First-principles data

According to RPA@r2SCAN, tetragonal YC$_2$ (remark: doubtful: it includes the strain energy of another functional's geometry) has an energy of formation of -0.4 eV/atom. Experiment gives it a formation enthalpy of -26 kcal/mol, or -0.376 eV/atom (298.15 K).
According to BEEF-vdW, Ti$_2$GaO (P6$_3$/mmc, hexagonal) has a volume of 13 Å³/atom.
At the DFT-PBEsol level, AlB2-type YB$_2$ (P6/mmm, hexagonal) shows a density of states within about 0.4 eV of the Fermi level of 0.350 states/eV per atom, a shear modulus (Hill average) of 160.2 GPa, a Young's modulus (Hill average) of 367.4 GPa, an elastic constant C11 of 382.1 GPa, an elastic constant C12 of 47.53 GPa and an elastic constant C13 of 87.68 GPa.
According to DFT-r2SCAN, Ag$_2$Ga (Cmcm, orthorhombic) has a density of states within about 0.4 eV of the Fermi level of 0.269 states/eV per atom.